Calculated properties

[HSE06] TiRh2Al (Fm-3m): cell volume per atom = 13.9 Å^3/atom
[Stillinger-Weber (force field)] Cd4HgSSe4 (R3m), +1.6% (0001) biaxial strain: cell volume per atom = 27.8 Å^3/atom